PBEsol run on Al2 Ga1 N4 Sc1 [P3m1] finished: bulk modulus = 179 GPa
MACE-MPA-0 (machine-learned potential) run on Cd1 Cu2 Se1 Si1 Te3 [Cm] finished: bulk modulus = 47 GPa
PBEsol run on Ca1 O8 Sc4 Sr1 [F4̄3m] finished: bulk modulus = 140 GPa
PET-OMat-S (machine-learned potential) run on TiIr2In [P4/mmm] finished: bulk modulus = 196 GPa